DFT results

PBEsol+SOC gives a thin (0001)-oriented layer of Pd3Rh2 (~11 Å thick ({111} of the parent cubic lattice), outermost Rh replaced by Co) a net magnetization of 0.97 μB/atom.

GGA-PBEsol gives the (110) face of wolframite-type MoFeO4 (10.7 Å thin film) a net magnetization of 0.56 μB/atom.

rMS-RPBEl gives the (010) face of PtNp (Cmcm) (5.1 Å thin film) a net magnetization of 2.03 μB/atom.

optB86b-vdW gives a sheet of FeCuO (P4/nmm) (1 layer) (remark: not the ground state) a net magnetization of 1.08 μB/atom.

HISS gives BiU2N2 (I4/mmm) a net magnetization of 0.76 μB/atom.

HSE06 predicts that NiPd5 (C2/m) has a net magnetization of 0.49 μB/atom.

r²SCAN gives the (001) face of Co8Mo (I4/mmm) (5.2 Å thin film) (remark: doubtful) a net magnetization of 1.39 μB/atom.

r²SCAN gives SnFe13Ge2 (P4/mmm) a net magnetization of 2.10 μB/atom.

r2SCAN+rVV10 gives CuBa2Ge2O7 (P-42_1m) a net magnetization of 0.08 μB/atom.

GGA-PBEsol gives the (110) face of IrMnTaTi (F-43m) (8.7 Å thin film) (remark: doubtful) a net magnetization of 0.03 μB/atom.

HSE06 gives the (100) face of Fe7Mn (I4/mmm) (5.9 Å thin film) a net magnetization of 2.99 μB/atom.

HSE06 gives Ga3Co4Hf2 (C2/m) a net magnetization of 0.51 μB/atom.